Simulation summary

Q: What does LAK on r2SCAN geometries give for an In atom (bonded to 5 O at 2.07 to 2.24 Å) in amorphous indium zinc oxide with an atomic In:Zn ratio of 2:1 (defect-free, quenched sample 1) (remark: such values missed their lab check, which had only other elements; a learned potential made the glass)?
A: The ¹¹⁵In C_Q is -295 MHz.

Q: What does r2SCAN on HSE06 geometries give for Ru on Hf's site in monoclinic HfO2 in P21/c (charge 0, spin 1, about C1 symmetry, nucleus: O with 1 Ru at 2.11 Å and 3 Hf at 2.15 to 2.27 Å, 2.11 Å from the atom with the most spin) (remark: in a test radical the isotropic part was over 25% off the all-electron value)?
A: The ¹⁷O isotropic hyperfine coupling constant is -8.61 MHz and the electron–nuclear dipolar coupling constant T for ¹⁷O (A∥ = A$_{iso}$ + 2T) is 2.54 MHz.

Q: What does harmonic transition-state theory on rev-vdW-DF2 give for *Ta(NH)I$_2$ → *Ta(HI)NI on ε-TaN(10-11) (N-terminated) (remark: this method missed its lab check on barriers)?
A: The log10 k$_{fwd}$ (s⁻¹) at 200 °C is -12.5, the log10 k$_{fwd}$ (s⁻¹) at 300 °C is -8.0, the log10 k$_{fwd}$ (s⁻¹) at 400 °C is -4.8 and the log10 of the reverse rate coefficient in s⁻¹ at 300 °C is 7.8.

Q: What does a collision-limit estimate on PBE0-D3(BJ) give for the gas-phase reaction Cu(acac)2 → Cu(acac) + acac (acac: acetylacetonato) (remark: not checked against measurements)?
A: The upper limit of log10 k∞ (k∞ in s⁻¹) at 200 °C is -13.1, the upper limit of log10 k∞ (k∞ in s⁻¹) at 300 °C is -7.2 and the upper limit of log10 k∞ (k∞ in s⁻¹) at 400 °C is -3.1.

Task: estimate the scalar-relativistic r2SCAN result for the La–Bi pair (neutral atoms, isolated) (lowest electronic state found, spin-unrestricted).
Answer: N↑ − N↓ at 0.4 Å separation 2, N↑ − N↓ at 0.45 Å separation 2, N↑ − N↓ at 0.5 Å separation 2, N↑ − N↓ at 0.6 Å separation 2, N↑ − N↓ at 0.8 Å separation 2 and N↑ − N↓ at 0.9 Å separation 6

Task: estimate the r2SCAN+rVV10 result for the band of the symmetric N-C stretch of CH3 bonded to N (mixed with the rock of CH3 bonded to N; 2 modes per cell) at the reacting site after the step Si-H* + HfCp(NMe2)3 → Si-Hf(C5H5)(NMe2)2* + HNMe2 on (2×1)-reconstructed Si(100) surface with each dimer atom capped by a single H (1.2 nm² cell) (remark: the product may have lower forms).
Answer: intensity-weighted band centre (harmonic) 956 cm^-1 and ν̃_harm with H replaced by ²H 829 cm^-1

Q: What does ωB97M-V/SMD//B3LYP-D4 with no outer waters give for the [Zr(C$_3$H$_2$O$_4$)(OH)$_2$(H$_2$O)$_3$] species in an aqueous medium (distorted pentagonal bipyramidal, singlet, ligand bound by 2 carboxyl O; ligand, in any protonation state: malonate)?
A: The orbital energy of the HOMO is -10.042 eV, the LUMO level (possibly a diffuse orbital) is 0.555 eV, the solvation energy ΔE$_{solv}$ in implicit solvent is -264.5 kJ/mol and the dipole moment μ is 22.19 D.

Q: What does transition-state theory with Eckart tunneling on ωB97M-V//ωB97X-D3(BJ) give for Rh(CH$_2$CHCH$_2$)$_3$ + N$_2$H$_4$ → Rh(CH$_2$CHCH$_2$)$_2$(NH$_2$NH) + CH$_3$CHCH$_2$ (gas-phase protonolysis) (remark: this method missed its lab check on rates)?
A: The log10 k at 100 °C (high-pressure limit, k in cm³ molecule⁻¹ s⁻¹) is -25.0, the log10 k at 200 °C (high-pressure limit, k in cm³ molecule⁻¹ s⁻¹) is -23.0, the log10 k at 300 °C (high-pressure limit, k in cm³ molecule⁻¹ s⁻¹) is -21.6 and the log10 k at 400 °C (high-pressure limit, k in cm³ molecule⁻¹ s⁻¹) is -20.5.

Task: estimate the rev-vdW-DF2 result for the surface reaction CH$_3$CH_ads → CH$_3$_ads + CH_ads over Ru(10-15) (remark: this method missed its lab check).
Answer: activation barrier relative to the adsorbed reactant 0.88 eV

Task: estimate the r2SCAN+rVV10 result for AlCl3 adsorbed on bare monoclinic WO3(001) (coverage 0.92 per nm², intact).
Answer: sum of the net atomic Bader charges over the adsorbate 0.16 e and adsorption-induced vacuum level shift 0.61 eV

Task: estimate the r2SCAN on HSE06 geometries result for Ge at the Si position adjacent to B at the Si position in alpha-quartz SiO$_2$ (charge +1, spin 1, about C1 symmetry, nucleus: Ge with 4 O at 1.71 to 1.79 Å, part of the defect, 3.55 Å from the atom with the most spin) (remark: HSE06, which gave the structure, may spread the hole too far; the isotropic part lacks core polarization).
Answer: a$_{iso}$(⁷³Ge) 2.83 MHz and anisotropic ⁷³Ge hyperfine coupling constant b (A∥ = a + 2b) -0.18 MHz

Q: What does hybrid DFT (HSE06) give for C-doped tetragonal ZrO$_2$ (P42/nmc) with 6.25% of the cation sites substituted (stress-free, one quasi-random Zr30C2O64 cell) (remark: the same calculation in r2SCAN+rVV10 missed its lab check; the tetragonal cell is distorted, and is tetragonal only on average)?
A: The direction-averaged clamped-strain static permittivity is 28.4, the ε$_{min}$^S (static, smallest principal value) is 22.4, the intermediate principal static κ at fixed strain is 30.7 and the largest principal low-frequency dielectric constant, clamped (fixed strain) is 32.0.

Q: What does G0W0 from r2SCAN + r2SCAN relaxation energies give for Ru at an interstitial site in ZnO (remark: a lower state may be missing; less sure for a partly filled d or f shell; an unsure finite-size correction; the host's gap may be too narrow; a doubtful quasiparticle; not converged with the cell's size; not checked against measurements)?
A: The (2+/3+) CTL above the VBM is 1.36 eV.

Task: estimate the DD-r2SCAN result for Co at the In position in bixbyite In$_2$O$_3$ in #206 (in its lowest form at each charge) (remark: its two charges lie on unlike sites or axes; not checked against measurements).
Answer: (1-/0) CTL above the VBM 2.57 eV, shift per unit pressure of the (0/-1) defect level measured from the valence band edge, E$_T$ − E$_V$ 28 meV/GPa and d(E$_C$ − E$_T$)/dp, 0/-1 level 8 meV/GPa

Task: estimate the HSE06 on r2SCAN geometries result for an O atom (neighbours Zn at 1.91 Å (which has 4 O), Zn at 1.96 Å (4 O), Zn at 2.00 Å (4 O), Zn at 2.11 Å (4 O); 3.46 Å from the defect) at an O vacancy holding one H (charge +1; as H on metal; the missing O was bonded to 4 Zn; nearest metals Zn at 2.1 Å, Zn at 2.3 Å, Zn at 2.4 Å, Zn at 2.6 Å and Zn at 3.3 Å) in amorphous In-Ga-Zn oxide (In:Ga:Zn = 1:1:4) (remark: such values missed their lab check; a learned potential made the glass; includes a lasting rearrangement of the glass).
Answer: ¹⁷O quadrupolar coupling constant C_Q 1.96 MHz and quadrupolar asymmetry parameter η$_Q$ 0.18

Task: estimate the PBE0-D3(BJ) result for the gas-phase reaction CH2CCHC(CH2)OH → CH2CCHC(CH2)O + H (remark: not checked against measurements).
Answer: reaction enthalpy at 298 K 339.9 kJ/mol and reaction entropy ΔS at T = 298 K and p = 1 bar 121 J/(mol K)

Q: What does DFT (r2SCAN) give for tetragonal Ca$_5$Si$_3$ in #140 (r2SCAN structure) (remark: the structure isn't fully relaxed)?
A: The ballistic conductance per unit area across the (001) plane is 0.0484 ×10¹⁵ S/m², the ballistic conductance per unit area across the (100) plane is 0.0497 ×10¹⁵ S/m², the ballistic conductance per unit area across the (110) plane is 0.0506 ×10¹⁵ S/m², the ballistic conductance per unit area across the (101) plane is 0.0504 ×10¹⁵ S/m² and the ballistic conductance per unit area across the (111) plane is 0.0508 ×10¹⁵ S/m².

Q: What does ωB97M-V//ωB97X-D3(BJ) give for the gas-phase ion-pair formation e⁻ + SnMeCl2 → SnMeCl⁺ + Cl⁻ + e⁻ (remark: not checked against measurements)?
A: The reaction threshold energy from thermochemistry at 0 K is 7.48 eV.

Q: What does harmonic transition-state theory on r2SCAN+rVV10//rev-vdW-DF2 give for the reaction CHNH* → HCN* + H* on Al-terminated Al3Ti(110) (remark: the same calculation in rev-vdW-DF2 missed its lab check on barriers)?
A: The log10 k$_{fwd}$ (s⁻¹) at 200 °C is 3.5, the log10 k$_{fwd}$ (s⁻¹) at 300 °C is 5.3, the log10 k$_{fwd}$ (s⁻¹) at 400 °C is 6.5 and the log10 of the site-normalized backward rate constant in s⁻¹ at unit coverages, 300 °C is 4.0.

Task: estimate the PBEsol on r2SCAN+rVV10 geometries result for Al dopant on the Hf site at the 180° (010) domain wall in orthorhombic Pca2_1 HfO$_2$ (with the tetragonal pattern kept and the polar layers in register, charge -1, defect at (0, 0, 0) of the non-polar parent's cell, one defect per 53 Å² of wall) (remark: not checked against measurements; uncorrected for its images' field, which can attract the wall).
Answer: absolute difference in defect energy between the two domains 0.001 eV

Q: What does rev-vdW-DF2 give for the reaction Rh(C2H4)2(Cp)* → Rh(cyclo[CCHCHCHCH])(C2H4)2* + H* on Rh(111) precovered with 5.1 H per nm² (1.57 nm² cell) (remark: this method missed its lab check on clean surfaces' barriers; any barrier to entering the layer is left out)?
A: The transition-state energy referenced to the vapor-phase reactant is -0.77 eV.

Task: estimate the transition-state theory on rev-vdW-DF2//r2SCAN+rVV10 result for tetrakis(dimethylamido)hafnium adsorbed on a full inhibitor layer of hexanethiol (bound by HexSH → C6H13S* + ½ H2; 6.1 per nm²), less one molecule per cell, on bare W(110) (1.48 nm² cell, gas at 10 Pa) (remark: not checked against measurements; the reference layer relaxed to a lower form; with estimated vibrations).
Answer: log10(equilibrium coverage) of the molecularly adsorbed species at 250 °C, as a fraction of sites and with reactions neglected -9.6

Q: What does r2SCAN+rVV10 give for one Au atom on free-standing monolayer 1H-WSe2 with O in place of one Se of the upper face (remark: this method missed its lab check)?
A: The binding energy at the most stable site, relative to the free atom (positive = bound) is 0.94 eV, the energy at the top of the pass-through barrier, relative to the atom far from the sheet is 3.15 eV, the adsorption energy at the most stable site relative to bulk Au, negative if more stable than the bulk is 2.87 eV, the transition-state energy for passing through the sheet, relative to bulk Au is 6.96 eV, the ΔE$_{min}$ (ref. adatom on pristine sheet) is 0.01 eV and the energy relative to an adatom on the pristine sheet at the transition state for passing through is 4.10 eV.

Task: estimate the DFT-PBEsol result for wurtzite AlN with Mg on 16.7% of the cation sites and Ti on 16.7% of the cation sites ((0001) film at -2% biaxial strain, one quasi-random Al32Mg8Ti8N48 cell) (remark: not checked against measurements).
Answer: c-axis longitudinal speed of sound under open-circuit conditions 9.62 km/s

Task: estimate the scalar-relativistic r2SCAN result for the Ru–Cd pair (neutral atoms, isolated) (lowest electronic state found).
Answer: energy of the highest occupied orbital at an internuclear distance of 1.4 Å -4.20 eV, energy of the highest occupied orbital at an internuclear distance of 1.5 Å -4.35 eV, energy of the highest occupied orbital at an internuclear distance of 1.6 Å -4.40 eV, energy of the highest occupied orbital at an internuclear distance of 1.8 Å -3.92 eV, energy of the highest occupied orbital at an internuclear distance of 2 Å -3.50 eV and energy of the highest occupied orbital at an internuclear distance of 2.2 Å -4.10 eV

Task: estimate the DFT-PBEsol result for ZnO:Mg (8.33 cat%), layered hexagonal structure with the layers fixed flat (stress-free, one quasi-random Zn44Mg4O48 cell) (remark: not checked against measurements).
Answer: a-axis lattice constant 3.418 Å and cell length c 4.458 Å

Q: What does DFT-PBEsol give for an adsorbed Al atom on the Ca termination of I4/mmm Al$_4$Ca(001) (ideal cut, lowest-energy termination) (remark: not checked against measurements; this ideal face wouldn't be stable in equilibrium)?
A: The effective formation energy with chemical potentials set by the stoichiometric bulk crystal at 300 °C is 1.05 eV.

Q: What does HSE06+rVV10 on r2SCAN+rVV10 geometries give for one Pt atom on suspended single-layer 1H-MoSe$_2$ containing one Mo vacancy (remark: not checked against measurements; leaving the opening costs more)?
A: The energy barrier for passing through the monolayer from the landing site is 0.21 eV.

Task: estimate the DFT (r2SCAN) result for an In atom (bonded to 5 O; 3.93 Å from the defect) at interstitial H (charge -1; as a hydroxyl; nearest metals Ga at 2.4 Å, Ga at 2.5 Å, In at 2.6 Å, Ga at 2.7 Å and In at 2.9 Å) in amorphous multicomponent oxide with In, Ga and Zn cations in a mole ratio of 1:4:1 (remark: not checked against measurements; a learned potential made the glass; metals trap two of the electrons, and in HSE06 such forms are almost never as stable as charge +1; includes a lasting rearrangement of the glass; without the cell's charged background, about 0.2 eV higher per unit of positive charge; with the core hole its sign may differ).
Answer: In 1s BE shift (initial state only) vs. mean In BE of the defect-free film 0.08 eV and initial-state In 1s core-level binding energy shift relative to the same atom in the defect-free structure 0.07 eV

Task: estimate the ωB97M-V/C-PCM//B3LYP-D4 result for the aqueous cleavage of the Ge-Si bond of Ge(SiH3)(OH)2-SiH3 (a cluster model of SiGe) by HF (3 further explicit waters, etchant at 1 mol/L, associative path) (remark: this method missed its lab check; in ωB97M-V/SMD it lies below a neighboring minimum, so is no barrier from that side).
Answer: relative Gibbs free energy of TS1 (Ge-F bond forming and 2 H transfers, 25 °C, separated reactants set to zero) 48.0 kJ/mol and free energy of the third transition state (2 hydrogen transfers) relative to the isolated reactants at 25 °C 143.6 kJ/mol

Q: What does DFT (r2SCAN) give for vacancy-mediated Al diffusion in cubic TaC in #225 (on Ta's site, paired with a vacancy of Ta)?
A: The Q$_{Bader}$(Al), lowest-energy state is 2.48 e, the Al magnetic moment in the lowest-energy configuration is 0.0 μ_B, the defect-induced volume change upon relaxation, lowest-energy state is -4.7 Å³ and the closest Al-C contact in the lowest-energy structure is 2.11 Å.

Task: estimate the r2SCAN+rVV10 result for Si-alloyed polar Pca2₁ HfO$_2$ with Si on 6.25% of cation sites ((111) film at 0% biaxial strain, one quasi-random Hf30Si2O64 cell) (remark: not checked against measurements).
Answer: a-axis lattice constant 5.282 Å, b-axis lattice constant 4.980 Å and cell length c 5.008 Å